Computed values

We ran GGA-PBEsol on KHgTe (space group C2/m) and found that its calculated band gap is 0.41 eV.

We ran HSEsol on Ruddlesden-Popper Ba$_{2}$ZrO$_{4}$ (+3% uniaxial strain parallel to [001]) and found that its calculated band gap is 4.68 eV.

When monoclinic In$_{8}$Al$_{2}$P$_{8}$BiSb (space group Pm, monoclinic) (ε$_{biax}$ = +2% in the (010) plane) is calculated with r²SCAN, the calculated band gap is 0.00 eV.

When Pd (space group Fm-3m) (-1.5% biaxial strain in the (111) plane) is calculated with PBEsol+DMFT, the calculated band gap is 0.00 eV. Experiment gives unstrained Pd (Fm-3m) a band gap of 0 eV (a metal, no gap).

We ran GGA-PBEsol on cubic MoFe$_{4}$Au (space group F$\bar{4}$3m, cubic) (remark: doubtful) and found that its calculated band gap is 0.00 eV.

We ran GGA-PBEsol on trigonal LaIrBiO$_{6}$ (space group P$\bar{3}$1c, trigonal) and found that its calculated band gap is 0.00 eV.

When 6R-TaSe2 (space group R3m) (at 3 GPa) is calculated with OFR2, the calculated band gap is 0.00 eV. Experiment gives TaSe2 (2H, P63/mmc) at ambient pressure a band gap of 0 eV (a metal, no gap).

When orthorhombic W$_{2}$TiVO$_{8}$ (space group Cmmm, orthorhombic) is calculated with HSE (remark: not the ground state), the calculated band gap is 0.00 eV.